Simulation summary

| Crystal | Space group | Functional | Remark | Result |
|---|---|---|---|---|
| As8Hf4O27 | P1, #1 | DFT-r2SCAN | - | volume 15.8 Å³/atom |
| Cl2F14W3 | P-1, #2 | DD-RSH-CAM with spin-orbit coupling | - | theoretical band gap 3.55 eV |
| CuHfKSe2Te | C2/m, #12 | DFT-HSE06 | - | theoretical least direct gap 0.49 eV; theoretical band gap with spin-orbit coupling 0.40 eV |
| MoTaW2 | C2/m, #12 | DFT-r2SCAN | - | magnetic moment 0.00 μB/atom |
| BaKO6PdTa(100) surface | F-43m, #216 | r2SCAN+rVV10 | may be polar | surface energy 1.33 J/m2 |
| I2InLi(102) surface | I-42d, #122 | r2SCAN+rVV10 | perhaps lowered by a distortion | surface energy 0.16 J/m2 |
| Cs2O25S8 | P1, #1 | r2SCAN+rVV10 | - | formation energy -1.38 eV/atom |
| BeCd2InLiMgS6 | P2/m, #10 | r2SCAN+rVV10 | - | magnetic moment 0.00 μB/atom |